Relaxed structures from a DFT study of P on Ga's site at the Ga core of the 30° Shockley partial in GaAs (F-43m)

They can include metastable forms and reference structures, such as a clean host or a free molecule. Learned potentials proposed many of the starting structures, and made any amorphous part.

The defect in the dipole's cell (As288Ga287P, charge +1, net moment 1 μB), relaxed in r2SCAN:
576
Lattice="21.4436 -19.6645 0.9696 20.3312 19.6645 -0.8532 0 0 16.0337" pbc="T T T"
As 12.492 9.411 -0.355
Ga 28.722 10.213 -0.291
As 17.193 6.136 -0.18
Ga 26.449 6.936 -0.2
As 19.485 9.397 -0.162
As 26.423 9.385 -0.209
Ga 14.823 10.228 -0.237
Ga 21.802 10.208 -0.157
As 14.845 12.696 -0.216
Ga 24.113 13.476 -0.152
As 21.907 2.85 -0.062
Ga 17.259 3.684 -0.112
Ga 24.209 3.669 -0.085
As 24.145 6.121 -0.147
Ga 19.513 6.943 -0.147
As 21.803 12.662 -0.124
Ga 17.181 13.495 -0.138
As 24.136 15.93 -0.079
As 17.242 15.953 -0.057
Ga 19.577 16.782 -0.028
As 12.968 -0.458 0.144
As 19.718 -0.417 0.073
Ga 15.213 0.414 0.058
Ga 22.019 0.398 0.059
Ga 12.986 -2.92 0.288
Ga 26.841 -2.871 0.259
As 29.29 -6.937 0.412
As 31.635 -3.586 0.42
Ga 10.728 -6.31 0.467
Ga 31.615 -6.069 0.509
As 10.757 -3.901 0.475
As 8.392 -7.018 0.592
Ga 6.1 -2.904 0.718
Ga 33.991 -2.807 0.859
As 6.141 -0.43 0.858
Ga 3.904 0.442 0.963
As 41.201 -0.418 1.083
Ga 38.907 0.419 1.14
As 4.223 2.884 1.201
As 34.142 -0.365 1.278
Ga 6.584 3.686 1.267
As 6.638 6.144 1.371
Ga 34.482 3.765 1.507
As 34.526 6.198 1.532
Ga 8.982 6.929 1.561
Ga 29.915 6.953 1.647
Ga 11.326 10.254 1.624
As 11.428 2.809 1.686
As 32.196 2.971 1.677
As 13.688 6.133 1.726
As 29.897 9.401 1.676
As 9.582 -0.626 1.764
Ga 13.742 3.676 1.802
As 27.618 6.127 1.791
Ga 16.014 6.952 1.807
As 15.995 9.412 1.782
As 22.958 9.389 1.844
Ga 18.322 10.218 1.837
Ga 25.267 10.2 1.804
As 25.261 12.651 1.833
As 18.43 2.858 1.918
As 25.372 2.852 1.924
Ga 20.741 3.671 1.93
Ga 27.667 3.676 1.866
As 20.676 6.124 1.867
Ga 22.988 6.936 1.858
As 18.334 12.675 1.869
Ga 20.655 13.49 1.889
As 30.018 -0.415 2.002
As 20.705 15.946 1.969
Ga 23.023 16.775 1.953
As 16.276 -0.416 2.119
As 23.191 -0.425 2.074
Ga 11.765 0.395 2.077
Ga 18.574 0.409 2.08
Ga 25.481 0.4 2.054
As 18.733 -16.785 2.2
Ga 21.048 -15.954 2.169
As 21.108 -13.501 2.247
As 21.035 -3.688 2.199
Ga 16.406 -2.869 2.22
Ga 23.345 -2.875 2.206
Ga 16.501 -12.664 2.307
Ga 23.429 -12.683 2.26
As 16.501 -10.218 2.331
As 23.449 -10.228 2.291
Ga 18.811 -9.404 2.289
Ga 25.773 -9.416 2.337
As 18.785 -6.953 2.275
As 25.762 -6.96 2.314
Ga 14.153 -6.162 2.349
Ga 21.097 -6.139 2.262
As 14.114 -3.708 2.307
As 28.042 -3.685 2.301
Ga 30.359 -2.826 2.347
Ga 28.087 -6.14 2.389
Ga 9.556 -3.014 2.406
Ga 32.153 0.638 2.394
As 30.448 -10.258 2.49
Ga 11.874 -9.451 2.457
As 11.86 -7.008 2.49
As 32.789 -6.933 2.545
Ga 7.233 -6.208 2.611
As 7.251 -3.763 2.666
Ga 7.495 0.411 2.746
Ga 35.129 -6.147 2.756
As 35.186 -3.688 2.838
Ga 37.542 -2.887 2.93
As 2.825 -0.424 2.967
Ga 0.54 0.423 3.021
As 37.783 -0.432 3.135
Ga 35.505 0.376 3.235
As 7.798 2.825 3.259
As 35.62 2.862 3.447
Ga 10.171 3.586 3.612
As 10.164 6.072 3.598
Ga 33.376 6.996 3.556
Ga 31.072 3.843 3.683
As 31.051 6.254 3.67
Ga 12.491 6.932 3.704
As 12.492 9.408 3.655
Ga 28.739 10.205 3.705
As 17.186 6.131 3.829
Ga 26.462 6.946 3.803
As 19.485 9.397 3.844
As 26.431 9.395 3.796
Ga 14.824 10.223 3.777
As 14.844 12.686 3.803
As 14.925 2.855 3.851
As 21.913 2.854 3.946
As 28.835 2.857 3.854
Ga 17.25 3.675 3.901
Ga 24.214 3.672 3.922
As 24.157 6.124 3.86
Ga 19.508 6.942 3.862
Ga 21.803 10.212 3.851
As 21.813 12.669 3.881
Ga 17.176 13.49 3.878
Ga 24.127 13.486 3.854
As 24.179 15.945 3.925
Ga 28.904 0.379 4.026
As 17.232 15.947 3.966
Ga 19.562 16.776 3.988
As 19.759 -0.417 4.08
As 26.621 -0.424 4.087
Ga 15.055 0.41 4.092
Ga 22.051 0.404 4.07
As 22.187 -16.782 4.165
Ga 17.582 -15.955 4.221
Ga 24.517 -15.952 4.181
As 17.574 -3.689 4.222
As 24.525 -3.693 4.232
Ga 19.875 -2.868 4.194
As 12.731 -0.438 4.2
As 17.643 -13.499 4.292
As 24.586 -13.497 4.267
Ga 19.954 -12.679 4.26
Ga 26.918 -12.685 4.334
As 19.966 -10.224 4.29
Ga 15.349 -9.409 4.348
Ga 22.283 -9.409 4.291
As 15.326 -6.963 4.339
As 22.263 -6.956 4.275
Ga 17.629 -6.14 4.281
Ga 24.583 -6.146 4.303
Ga 12.938 -2.887 4.3
Ga 26.841 -2.869 4.27
As 13.048 -10.238 4.433
As 26.95 -10.224 4.355
As 29.295 -6.935 4.418
As 31.654 -3.584 4.416
Ga 29.284 -9.409 4.467
Ga 10.67 -6.148 4.482
Ga 31.625 -6.069 4.511
As 10.636 -3.668 4.498
As 8.386 -7.008 4.595
Ga 6.169 -2.907 4.718
Ga 34.035 -2.847 4.849
As 6.414 -0.442 4.814
Ga 4.088 0.416 4.931
Ga 32.25 0.641 4.876
As 41.155 -0.423 5.12
Ga 38.873 0.421 5.186
As 4.253 2.872 5.197
As 34.38 -0.43 5.265
Ga 6.601 3.676 5.259
As 6.648 6.138 5.367
Ga 34.513 3.764 5.467
As 34.538 6.2 5.534
As 32.234 2.973 5.623
Ga 8.988 6.93 5.562
Ga 11.326 10.256 5.632
As 11.385 2.785 5.717
As 13.675 6.116 5.739
Ga 29.898 7.004 5.7
As 29.89 9.438 5.708
Ga 13.722 3.651 5.821
Ga 27.664 3.685 5.837
As 27.615 6.138 5.803
Ga 16.006 6.94 5.818
As 15.993 9.4 5.793
Ga 18.321 10.21 5.846
Ga 25.267 10.196 5.812
As 25.255 12.645 5.846
As 18.435 2.86 5.923
As 25.373 2.855 5.933
Ga 20.745 3.674 5.937
As 20.678 6.126 5.873
Ga 22.99 6.937 5.862
As 22.957 9.388 5.851
As 18.34 12.667 5.876
Ga 20.66 13.487 5.894
Ga 23.033 16.78 5.947
As 30.249 -0.349 5.99
As 20.716 15.943 5.968
As 16.299 -0.42 6.068
As 23.201 -0.42 6.099
Ga 18.588 0.411 6.054
Ga 25.494 0.403 6.082
As 18.722 -16.782 6.207
Ga 21.04 -15.95 6.179
As 21.039 -3.684 6.213
Ga 16.409 -2.871 6.214
Ga 23.35 -2.871 6.218
As 21.106 -13.496 6.256
Ga 16.509 -12.658 6.31
Ga 23.427 -12.674 6.27
As 16.506 -10.212 6.343
As 23.452 -10.219 6.299
Ga 18.815 -9.4 6.301
Ga 25.778 -9.406 6.347
As 18.788 -6.949 6.289
As 25.774 -6.947 6.322
Ga 14.16 -6.16 6.344
Ga 21.1 -6.136 6.274
As 14.117 -3.709 6.286
As 28.072 -3.66 6.303
Ga 30.395 -2.785 6.334
Ga 11.624 0.383 6.273
Ga 11.875 -9.441 6.435
As 11.864 -7.003 6.434
Ga 28.102 -6.122 6.393
As 30.45 -10.258 6.496
As 32.787 -6.931 6.555
Ga 7.229 -6.224 6.627
Ga 9.522 -3.013 6.623
As 7.225 -3.782 6.711
Ga 35.128 -6.149 6.775
As 35.178 -3.688 6.87
As 2.875 -0.418 6.909
Ga 7.349 0.432 6.946
Ga 37.529 -2.877 6.95
Ga 0.589 0.424 6.981
As 37.721 -0.416 7.189
As 9.514 -0.619 7.253
Ga 35.438 0.461 7.298
As 7.759 2.852 7.288
As 35.613 2.914 7.457
Ga 10.148 3.603 7.634
Ga 31.075 3.738 7.64
As 10.154 6.083 7.609
Ga 33.374 7.005 7.552
As 31.074 6.185 7.669
Ga 12.487 6.936 7.713
As 12.492 9.411 7.663
Ga 28.722 10.217 7.727
As 17.193 6.137 7.838
Ga 26.452 6.938 7.814
As 26.424 9.387 7.808
Ga 14.825 10.22 7.788
As 14.851 12.684 7.814
As 14.946 2.854 7.857
As 28.814 2.888 7.853
Ga 17.258 3.685 7.905
Ga 24.213 3.672 7.929
As 24.148 6.123 7.87
Ga 19.513 6.944 7.87
As 19.486 9.398 7.854
Ga 21.803 10.209 7.86
As 21.803 12.663 7.892
Ga 17.185 13.487 7.882
Ga 24.114 13.476 7.864
As 24.136 15.93 7.938
Ga 29.03 0.449 7.967
As 21.911 2.853 7.955
As 17.251 15.944 7.964
Ga 19.585 16.778 7.992
As 19.725 -0.413 8.093
As 26.727 -0.406 8.072
Ga 15.21 0.415 8.076
Ga 22.028 0.401 8.08
As 22.202 -16.781 8.161
Ga 24.53 -15.953 8.177
Ga 17.595 -15.947 8.232
As 17.56 -3.683 8.232
As 24.543 -3.68 8.238
Ga 19.865 -2.864 8.202
As 12.966 -0.458 8.161
As 17.647 -13.493 8.3
As 24.592 -13.498 8.266
Ga 19.959 -12.674 8.269
Ga 26.926 -12.693 8.335
As 19.973 -10.22 8.299
Ga 22.29 -9.403 8.301
As 22.274 -6.949 8.283
Ga 17.62 -6.135 8.291
Ga 24.594 -6.135 8.309
Ga 12.985 -2.919 8.305
Ga 26.863 -2.857 8.27
As 13.03 -10.215 8.44
As 26.953 -10.228 8.361
Ga 15.34 -9.405 8.355
As 15.313 -6.956 8.35
As 29.293 -6.934 8.427
As 31.637 -3.583 8.427
Ga 29.284 -9.41 8.473
Ga 10.728 -6.308 8.484
Ga 31.62 -6.07 8.521
As 10.756 -3.899 8.492
As 8.392 -7.015 8.61
Ga 6.101 -2.906 8.733
Ga 33.996 -2.831 8.866
As 6.14 -0.431 8.875
Ga 3.904 0.442 8.98
As 41.238 -0.424 9.106
Ga 38.958 0.418 9.155
As 4.223 2.885 9.217
As 34.214 -0.376 9.277
Ga 6.584 3.687 9.284
As 6.638 6.145 9.387
Ga 34.521 3.78 9.492
As 34.538 6.211 9.537
Ga 8.983 6.931 9.578
Ga 11.326 10.256 9.641
As 11.427 2.809 9.703
As 32.211 3.04 9.664
As 13.687 6.133 9.743
Ga 29.907 6.987 9.683
As 29.893 9.426 9.709
As 9.581 -0.625 9.781
Ga 13.741 3.676 9.819
As 27.619 6.136 9.812
Ga 16.015 6.949 9.827
As 15.998 9.407 9.804
Ga 25.267 10.201 9.821
As 18.43 2.859 9.934
As 25.379 2.855 9.939
Ga 20.741 3.673 9.945
Ga 27.669 3.685 9.873
As 20.676 6.125 9.883
Ga 22.987 6.938 9.874
As 22.958 9.39 9.86
Ga 18.324 10.215 9.856
As 18.338 12.672 9.89
As 25.261 12.651 9.85
Ga 20.659 13.488 9.908
As 20.709 15.944 9.99
Ga 23.026 16.774 9.972
As 16.275 -0.415 10.136
As 23.228 -0.417 10.083
As 30.095 -0.387 10.058
Ga 11.763 0.395 10.094
Ga 18.572 0.41 10.094
Ga 25.532 0.404 10.057
As 18.752 -16.784 10.203
Ga 21.062 -15.951 10.18
As 21.044 -3.681 10.214
Ga 16.407 -2.867 10.237
Ga 23.356 -2.868 10.221
As 21.115 -13.496 10.262
Ga 16.514 -12.655 10.317
Ga 23.435 -12.678 10.276
As 16.507 -10.21 10.346
As 23.454 -10.222 10.307
Ga 18.817 -9.398 10.305
As 18.791 -6.947 10.291
As 25.771 -6.95 10.331
Ga 21.103 -6.133 10.278
As 14.115 -3.705 10.325
As 28.057 -3.668 10.318
Ga 32.241 0.704 10.262
Ga 25.779 -9.409 10.354
Ga 14.155 -6.158 10.367
Ga 28.097 -6.129 10.404
Ga 9.555 -3.014 10.424
Ga 30.381 -2.821 10.363
As 30.448 -10.256 10.507
Ga 11.875 -9.442 10.478
As 11.861 -7.001 10.51
As 32.788 -6.928 10.563
Ga 7.233 -6.207 10.63
As 7.25 -3.762 10.684
Ga 35.129 -6.144 10.778
Ga 7.493 0.412 10.763
As 35.182 -3.675 10.862
Ga 37.55 -2.895 10.947
As 2.833 -0.425 10.99
Ga 0.552 0.424 11.048
As 37.826 -0.442 11.148
Ga 35.576 0.407 11.199
As 7.797 2.826 11.276
As 35.665 2.876 11.429
Ga 10.17 3.586 11.629
As 10.163 6.073 11.615
Ga 33.386 6.991 11.564
Ga 31.055 3.841 11.66
As 31.059 6.251 11.696
Ga 12.491 6.932 11.721
As 12.492 9.409 11.672
Ga 28.735 10.214 11.734
As 17.187 6.129 11.847
Ga 26.457 6.948 11.821
As 26.429 9.397 11.815
Ga 14.823 10.224 11.796
As 14.843 12.691 11.822
As 14.925 2.855 11.867
As 28.828 2.865 11.875
Ga 17.25 3.674 11.917
Ga 24.212 3.673 11.935
As 24.154 6.125 11.876
Ga 19.508 6.941 11.879
As 19.487 9.396 11.862
Ga 21.804 10.211 11.869
As 21.814 12.668 11.9
Ga 17.178 13.489 11.897
Ga 24.129 13.486 11.872
As 24.18 15.945 11.944
As 21.912 2.854 11.959
As 17.232 15.947 11.987
Ga 19.563 16.776 12.007
As 19.763 -0.417 12.088
As 26.652 -0.416 12.107
Ga 15.054 0.41 12.109
Ga 22.056 0.403 12.07
Ga 28.941 0.395 12.078
As 22.19 -16.78 12.184
Ga 24.52 -15.951 12.198
Ga 17.625 -15.944 12.223
As 17.575 -3.69 12.237
As 24.533 -3.687 12.248
Ga 19.876 -2.868 12.208
As 12.73 -0.437 12.217
As 17.653 -13.492 12.303
As 24.587 -13.496 12.284
Ga 19.964 -12.673 12.275
As 19.97 -10.219 12.306
Ga 22.287 -9.404 12.308
As 22.268 -6.951 12.292
Ga 17.63 -6.141 12.297
Ga 24.588 -6.141 12.32
Ga 12.938 -2.887 12.317
Ga 26.85 -2.862 12.289
Ga 26.92 -12.684 12.351
As 13.05 -10.242 12.449
As 26.951 -10.222 12.372
Ga 15.351 -9.411 12.363
As 15.327 -6.964 12.356
As 29.293 -6.931 12.437
As 31.622 -3.581 12.449
Ga 29.284 -9.406 12.484
Ga 10.669 -6.146 12.502
Ga 31.622 -6.073 12.533
As 10.636 -3.667 12.516
As 8.384 -7.002 12.619
Ga 6.17 -2.906 12.737
Ga 33.978 -2.833 12.848
As 6.416 -0.441 12.834
P 32.353 0.705 12.752
Ga 4.091 0.416 12.953
As 41.152 -0.422 13.143
As 34.36 -0.34 13.217
Ga 38.871 0.428 13.212
As 4.252 2.873 13.217
Ga 6.6 3.677 13.277
As 6.649 6.139 13.384
Ga 34.587 3.746 13.458
As 34.534 6.182 13.545
As 32.292 2.912 13.556
Ga 8.988 6.931 13.579
Ga 11.326 10.257 13.649
As 11.385 2.785 13.734
Ga 29.898 6.988 13.725
As 29.892 9.425 13.728
Ga 13.722 3.651 13.837
As 13.676 6.116 13.756
As 27.609 6.138 13.821
Ga 16.006 6.939 13.835
As 15.994 9.4 13.809
Ga 25.265 10.196 13.831
As 18.435 2.858 13.939
As 25.365 2.853 13.947
Ga 27.654 3.687 13.865
As 20.678 6.124 13.89
Ga 22.988 6.935 13.88
As 22.956 9.387 13.869
Ga 18.322 10.21 13.863
As 25.255 12.645 13.865
As 18.34 12.667 13.894
Ga 20.661 13.487 13.911
Ga 20.745 3.672 13.952
As 20.715 15.944 13.987
Ga 23.033 16.78 13.965
As 16.299 -0.422 14.082
As 23.184 -0.425 14.103
As 30.223 -0.323 14.079
Ga 18.59 0.409 14.066
Ga 25.471 0.4 14.084
As 18.725 -16.777 14.228
Ga 21.045 -15.949 14.199
As 21.035 -3.688 14.228
Ga 16.408 -2.874 14.23
Ga 23.345 -2.875 14.232
As 21.107 -13.495 14.274
Ga 16.511 -12.669 14.325
Ga 23.427 -12.674 14.287
As 23.451 -10.219 14.316
Ga 18.812 -9.405 14.317
As 18.784 -6.954 14.305
As 25.773 -6.948 14.34
Ga 21.097 -6.14 14.29
As 14.117 -3.712 14.302
As 28.067 -3.654 14.327
Ga 11.625 0.383 14.29
As 16.502 -10.221 14.359
Ga 25.778 -9.406 14.365
Ga 14.159 -6.164 14.361
Ga 28.1 -6.12 14.415
Ga 30.387 -2.766 14.385
As 30.45 -10.256 14.513
Ga 11.874 -9.449 14.453
As 11.863 -7.009 14.451
As 32.784 -6.927 14.574
Ga 7.227 -6.22 14.648
Ga 9.522 -3.012 14.641
As 7.225 -3.779 14.73
Ga 35.118 -6.124 14.779
As 35.156 -3.647 14.872
As 2.87 -0.417 14.928
Ga 37.517 -2.87 14.962
Ga 0.582 0.424 15.004
Ga 7.352 0.433 14.964
As 37.656 -0.405 15.185
As 9.516 -0.619 15.271
As 7.76 2.853 15.305
Ga 35.371 0.498 15.371
As 35.607 2.934 15.498
As 10.155 6.084 15.626
Ga 33.368 6.974 15.574
Ga 10.149 3.604 15.651
Ga 31.065 3.619 15.69
As 31.084 6.098 15.656
Ga 12.488 6.936 15.73
As 28.779 2.848 15.871
As 14.947 2.853 15.874
Ga 28.908 0.398 16.007
As 26.627 -0.429 16.096
As 22.198 -16.782 16.184
Ga 24.528 -15.954 16.197
As 17.556 -3.688 16.248
Ga 19.861 -2.868 16.218
Ga 17.599 -15.944 16.256
As 17.642 -13.493 16.321
As 24.59 -13.499 16.284
Ga 19.956 -12.676 16.288
As 19.968 -10.224 16.317
Ga 22.285 -9.409 16.318
As 22.266 -6.957 16.3
Ga 17.615 -6.142 16.308
Ga 24.584 -6.146 16.327
As 24.526 -3.694 16.256
Ga 26.924 -12.695 16.353
As 26.951 -10.231 16.379
Ga 15.334 -9.419 16.372
As 15.308 -6.967 16.367
As 13.024 -10.239 16.454
Ga 29.283 -9.412 16.491
